DFT results

[LDA] Mg3ZnO4 (Pm-3m), +1.6% biaxial strain in the (001) plane: calculated E_g (direct) = 3.227 eV
[PBEsol] PbFCl-type SrFCl, +2.4% equibiaxial strain in (001): calculated E_g (direct) = 5.830 eV